Simulation summary

## orthorhombic Nb₃N₂ (space group #71)
HSE06 results
calculated band gap: 0.00 eV

## LaSm3O6 (space group Cm)
r²SCAN results
remark: 4f levels left out
calculated band gap: 4.18 eV

## MgHgZn2S4 (space group I-4)
DD-RSH-CAM with spin-orbit coupling results
calculated band gap: 3.21 eV

## Ra2ErO3Cl (space group P4/nmm)
HSE06 results
remark: 4f levels left out
calculated band gap: 4.89 eV